DFT results

Crystal	Symmetry	System	Functional	Volume [Å³/atom]
molybdenum diselenide (MoSe2)	C2/m, monoclinic	+0.75% biaxial strain in the (100) plane	DFT-LDA	19.8
Bi4 Cs3 Rb1 Sn4	Cm, monoclinic	-4.5% uniaxial strain along [001]	PET-OMat-S (machine-learned potential)	44.1